| Compound | Space group | Case | Theory | Remark | Result |
|---|---|---|---|---|---|
| amorphous InGaZnO₄ quenched at 270 K/ps | - | O atom (bonded to 2 In and 1 Zn; to 2 In and 2 Zn without the defect; 2.32 Å from the defect) at an O vacancy holding one H (charge -1; as H on metal; the missing O was bonded to 2 In and 1 Ga; nearest metals Zn at 1.7 Å, In at 2.0 Å, In at 2.5 Å, Zn at 3.0 Å and Ga at 3.5 Å) | r2SCAN | not checked against measurements; a learned potential made the glass; it may ionize in a larger cell; metals trap two of the electrons, and in HSE06 such forms are almost never as stable as charge +1; without the cell's charged background, about 0.2 eV higher per unit of positive charge; with the core hole its sign may differ | initial-state O 1s binding-energy shift (relative to its element's mean in the defect-free film) -0.32 eV; initial-state O 1s binding-energy shift (relative to the same atom without the defect) 0.25 eV |
| zirconium trialuminide | I4/mmm | D023 structure | r2SCAN | not checked against measurements | Schottky defect formation energy per formula unit (defects far apart) 6.30 eV; antisite pair formation energy (defects far apart) 3.74 eV; Al Frenkel pair formation energy (defects far apart) 3.82 eV; Zr Frenkel pair formation energy (defects far apart) 5.33 eV |
| SiH4 adsorbed on α-cristobalite SiO2(101) with 4.9 single silanols per nm² | - | coverage 0.61 per nm², intact | r²SCAN+rVV10 | - | shortest nonbonded distance from adsorbate Si to surface O 3.35 Å; largest change in Si-H bond length on adsorption 0.002 Å |
| neutral Y atom interacting with a neutral Rh atom in vacuum | - | lowest electronic state found, head-on collision, by centre-of-mass energy | scalar-relativistic ωB97M-V | not checked against measurements | distance of closest approach (at 1 eV) 1.671 Å; distance of closest approach (at 3 eV) 1.622 Å; distance of closest approach (at 10 eV) 1.507 Å; distance of closest approach (at 30 eV) 1.343 Å; distance of closest approach (at 100 eV) 1.118 Å; distance of closest approach (at 300 eV) 0.905 Å |
| the reaction Si3H8* + Cl* → SiH3SiH2SiH2* + HCl* on Ni/Si-terminated NiSi(010) (axes b < a < c) | - | - | RPBE//rev-vdW-DF2 | an adsorbate has partly split | activation barrier from the separately adsorbed reactants 1.41 eV |
| bare Mo(110) | - | MoO2Cl2 adsorbed on a full inhibitor layer of aniline (bound by aniline → C6H6N* + ½ H2; 2.6 per nm²), less one molecule per cell,, 1.54 nm² cell | optB88-vdW//r²SCAN+rVV10 | not checked against measurements | molecular adsorption energy (negative if bound) -5.16 eV |
| tetragonal (P42/nmc) HfO2 with Si on 6.25% of the cation sites | - | clamped to the polar phase's (111) plane at +1% biaxial strain, in its own lowest orientation, one quasi-random Hf30Si2O64 cell | PBEsol | not checked against measurements; the tetragonal cell is distorted, and is tetragonal only on average | theoretical band gap (counting any defect levels) 4.47 eV |
| a-In-Zn-O (cation ratio In:Zn = 5:1) | - | Zn atom (bonded to 5 O at 1.98 to 2.35 Å), defect-free, quenched sample 1 | HSE06 on r²SCAN geometries | such values missed their lab check; a learned potential made the glass | quadrupole coupling C_Q of ⁶⁷Zn -16.8 MHz |
| Si(100)-p(2×2) (clean, buckled dimers) | - | O atom (in C2F3O2; bonded to C, and to Si of the surface; one of 2 alike) of reacted CF3COOH (split into C2F3O2 (on Si) and H (on Si)), coverage 0.85 per nm² | r²SCAN ΔSCF on r²SCAN+rVV10 geometries | other products may be lower | core-level O 1s binding energy (from the vacuum level of the adsorbate-free surface, calibrated to one measured line) 536.29 eV |
| monoclinic ZrO2 | P21/c | Ge on Zr's site | HSE06 | - | lowest stable charge -2 e |
| Al(N(CH₃)₂)Cl₂ adsorbate on IrAl(110) with mixed Al/Ir termination | - | - | r²SCAN+rVV10//rev-vdW-DF2 | the same calculation in rev-vdW-DF2 missed its lab check on binding energies | harmonic free energy of adsorption at 10 Pa (200 °C) -1.38 eV; harmonic free energy of adsorption at 10 Pa (300 °C) -1.09 eV; harmonic free energy of adsorption at 10 Pa (400 °C) -0.80 eV |
| Y₂Zn₁₇ | R3̄m | r2SCAN structure | r2SCAN | - | ballistic conductance per area (across the (0001) plane) 0.387 ×10¹⁵ S/m²; ballistic conductance per area (across the (10-10) plane) 0.380 ×10¹⁵ S/m²; ballistic conductance per area (across the (11-20) plane) 0.375 ×10¹⁵ S/m²; ballistic conductance per area (across the (10-11) plane) 0.387 ×10¹⁵ S/m² |
| SiCl₂I₂* on Si-terminated Mo₃Si(110) | - | - | detailed balance with unit sticking on RPBE//rev-vdW-DF2 | the same calculation in rev-vdW-DF2 missed its lab check on binding energies | log10 of the desorption rate constant in s⁻¹ (200 °C) 11.7; log10 of the desorption rate constant in s⁻¹ (300 °C) 12.6; log10 of the desorption rate constant in s⁻¹ (400 °C) 13.3 |
| bare, unpassivated (0001) surface of the α polymorph of Al₂O₃ | - | C atom (bonded to H and 2 C; C-C 1.39 to 1.40 Å) of intact adsorbed ZrCp(NMe2)3, coverage 0.73 per nm² | r²SCAN ΔSCF on r²SCAN+rVV10 geometries | its lab check passed, but had no case like this; partly dissociated, with a bond stretched by over 18%; at best metastable, as a reacted form is lower | core-level C 1s binding energy (from the vacuum level of the adsorbate-free surface, calibrated to one measured line) 289.20 eV |
| β-Si₃N₄(0001) (NH₂: 6.0 nm⁻², NH: 6.0 nm⁻²) | - | band of the Si-C stretch of CH3 bonded to Si (mixed with the skeletal bend at Si bonded to C and three N; the higher in wavenumber of 2 such; one mode per cell) at the reacting site after the step N-H* + SiMe2(NMe2)2 → N-SiMe(NMe2)2* + CH4, 1.5 nm² cell | rev-vdW-DF2 | the product may have lower forms | mean length of the stretching bonds 1.881 Å |
| bare ruthenium(0001) | - | reaction Ru(EtCp)2 → C14H17Ru* + H* (by C-H scission; Ru(EtCp)2 = bis(ethylcyclopentadienyl)ruthenium) at a full inhibitor layer of bis(dimethylamino)dimethylsilane (bound by SiMe2(NMe2)2 → SiC6H17N2* + ½ H2; 1.9 per nm²), 1.57 nm² cell | r²SCAN+rVV10 | an unconfirmed saddle; the inhibitors move aside, over an unknown barrier | reacting C-H distance at the transition state 1.52 Å; reacting H-Ru distance at the transition state 2.76 Å; reacting C-Ru distance at the transition state 2.31 Å |
| O vacancy close to the Si(001)/HfO₂ interface | - | 2.6 Å into the amorphous HfO2 from interface 2, the lower (001) face of Si against HfO2, at a site bonded to 3 Hf | TASK | one site in one model; one charge is only metastable; the glass itself may hold the carrier; the same calculation in HSE06 missed its lab check | transition level above valence band of Si (+1/0) 1.56 eV |
| zircon-type hafnium silicate | - | complex of a hydrogen interstitial defect and titanium on the hafnium site, charge +1, C1 symmetry, local vibrational mode: the highest of 4, mainly a stretch of O-H | r2SCAN | - | isotope shift of the harmonic wavenumber (D in place of the defect's H) -917.4 cm-1; harmonic H/D wavenumber ratio (D in place of the defect's H) 1.374; isotope shift of the harmonic wavenumber (¹⁸O in place of ¹⁶O at an O 0.99 Å from the defect's H) -10.7 cm-1 |
| a-Ta₂O₅ with an OH site density of 4.7 sites/nm² | - | reaction Hf(OiPr)4 → Hf(OiPr)3* + OiPr* (Hf(OiPr)4 = tetraisopropoxohafnium), 1.27 nm² cell | HSE06-D3(BJ)//r²SCAN+rVV10 | r2SCAN+rVV10 missed its lab check on barriers; crowded by its periodic images; one patch of a glass that a learned potential made; the saddle may be that of another motion; the slab has a lower form | transition-state energy (relative to the separated reactants) -2.02 eV |
| nickel(II) oxide | R3̄m | - | r²SCAN+rVV10//rev-vdW-DF2 | not checked against measurements; open d shells are described poorly without a U | harmonic free energy of formation at 200 °C (from solid Ni and O2 gas at 1 bar) -1.041 eV/atom; harmonic free energy of formation at 300 °C (from solid Ni and O2 gas at 1 bar) -0.997 eV/atom; harmonic free energy of formation at 400 °C (from solid Ni and O2 gas at 1 bar) -0.954 eV/atom |
| process WH₃(g) + e⁻ → WH₂(g) + H⁺(g) + 2e⁻ | - | - | PBE0-D3(BJ)//ωB97X-D3(BJ) | not checked against measurements | thermochemical threshold energy at 0 K 16.43 eV |
| reaction BC* → B* + C* on Ru/Si-terminated CsCl-type RuSi(110) | - | - | rev-vdW-DF2 | this method missed its lab check; the surface itself rearranges | activation barrier from the adsorbed reactant 1.27 eV |
| a-In-Ga-O (cation ratio In:Ga = 1:1) | - | Ga atom (bonded to 4 O at 1.82 to 1.95 Å), defect-free, quenched sample 1 | HSE06 on r²SCAN geometries | such values missed their lab check; a learned potential made the glass | quadrupole coupling C_Q of ⁷¹Ga -26.1 MHz |
| zinc- and silicon-codoped wurtzite GaN, with 8.33% and 8.33% of cation sites occupied, respectively | - | (0001) film at -2% biaxial strain, one quasi-random Ga40Zn4Si4N48 cell | r²SCAN+rVV10 | not checked against measurements | lattice constant a 3.099 Å; lattice constant c 5.210 Å |